First-principles data

r2SCAN run on rhodium zirconium sulfide (RhZr3S6) in No. 148 finished: net magnetic moment μ = 0.00 μB per atom
r2SCAN run on CuGaAl6 in P4/mmm finished: wavelength at the reflectance minimum = 700 nm, reflectance at the dip minimum = 80 %